First-principles data

compound  system  method  remark  result
dimer-reconstructed Si(100)-(2×1) surface with each dimer atom capped by one Br  etch step (*Si)2(*SiBr)SiBr + HBr(g) → (*Si)2SiBr2 + *SiHBr (HBr breaking the Si-Si dimer bond), A = 1.18 nm² per surface cell  rev-vdW-DF2//r2SCAN+rVV10  not checked against measurements  adsorption energy of the reactant in the initial state, negative when bound -0.17 eV; reaction energy relative to the separated reactants 0.52 eV
low-cristobalite SiO2(101) carrying 4.9 single silanol (≡Si–OH) sites per nm²  etch step (*O)3SiBr + HF(g) → (*O)2SiBrF + *OH (HF breaking the Si-O back bond), 1.63 nm² slab model  HSE06-D3(BJ)//r2SCAN+rVV10 with a CCSD(T) cluster correction  not checked against measurements  energy of adsorption before reaction (negative = favourable) -0.56 eV; product energy relative to the separated reactants 0.79 eV